DFT results

With r²SCAN, we obtain for LaMgTaO5 in P4/nmm a shear modulus of 45 GPa and a Young's modulus of 119 GPa.
With r²SCAN, we obtain for O₅TiW in Cm, monoclinic a shear modulus of 54 GPa and a Young's modulus of 143 GPa.
With PBEsol, we obtain for B₄Os₄Sc in I4₁/acd, tetragonal a shear modulus of 124 GPa and a Young's modulus of 326 GPa.
Calculations on LiAs3O8 in Cmmm with r²SCAN yield a shear modulus of 118 GPa and a Young's modulus of 291 GPa.
Calculations on S₄Tm₃ in C2/m, monoclinic with r²SCAN+rVV10 yield a shear modulus of 46 GPa and a Young's modulus of 113 GPa.
Calculations on MoTaTi in C2/m, monoclinic with r²SCAN yield a shear modulus of 73 GPa and a Young's modulus of 195 GPa.
With r²SCAN, we obtain for Cu2InBSe4 in I-4 a shear modulus of 32 GPa and a Young's modulus of 85 GPa.
With r²SCAN, we obtain for BiPt₃Sn₂ in Cmcm, orthorhombic a shear modulus of 41 GPa and a Young's modulus of 111 GPa.
Calculations on Ru4Si3 in Pnma with r²SCAN yield a shear modulus of 115 GPa and a Young's modulus of 301 GPa.
With r²SCAN, we obtain for δ-InNi in Pm3̄m, cubic a shear modulus of 46 GPa and a Young's modulus of 124 GPa.
With r²SCAN+rVV10, we obtain for Ga4Hf4N4S3 in P-3m1 a shear modulus of 35 GPa and a Young's modulus of 96 GPa.
Calculations on AsHgP in C222₁, orthorhombic with r²SCAN+rVV10 yield a shear modulus of 18 GPa and a Young's modulus of 45 GPa.
Calculations on S₃Sc₅Si₂ in C2/m, monoclinic with r²SCAN yield a shear modulus of 64 GPa and a Young's modulus of 155 GPa.
Calculations on LuScSe₂ in P4/mmm, tetragonal with PBEsol yield a shear modulus of 39 GPa and a Young's modulus of 103 GPa.
With r²SCAN, we obtain for Tb2Fe17C in C2/m a shear modulus of 80 GPa and a Young's modulus of 202 GPa.
Calculations on BiMg₃Sb₅ in I2₁2₁2₁, orthorhombic with r²SCAN+rVV10 yield a shear modulus of 14 GPa and a Young's modulus of 36 GPa.
With r²SCAN, we obtain for As₂CuLa₃Te₂ in Fdd2, orthorhombic a shear modulus of 31 GPa and a Young's modulus of 78 GPa.
With r²SCAN, we obtain for Tc₂Y in C2/c, monoclinic a shear modulus of 22 GPa and a Young's modulus of 63 GPa.
Calculations on Cs₂GeHgTe₄ in C2/c, monoclinic with r²SCAN+rVV10 yield a shear modulus of 5 GPa and a Young's modulus of 14 GPa.
Calculations on Al₂NbO₁₂TaTi₂ in Cm, monoclinic with r²SCAN yield a shear modulus of 113 GPa and a Young's modulus of 287 GPa.
Calculations on Be₁₃Cd₄Te₂₀Zn₃ in P4̄m2, tetragonal with r²SCAN+rVV10 yield a shear modulus of 30 GPa and a Young's modulus of 75 GPa.
Calculations on Nd₂O₅PdPt in P4₂/m, tetragonal with r²SCAN yield a shear modulus of 61 GPa and a Young's modulus of 162 GPa.
With r²SCAN, we obtain for V3W6Mo2 in C2/m a shear modulus of 120 GPa and a Young's modulus of 314 GPa.
Calculations on Sc₂Se₃Y in P3̄m1, trigonal with PBEsol yield a shear modulus of 39 GPa and a Young's modulus of 102 GPa.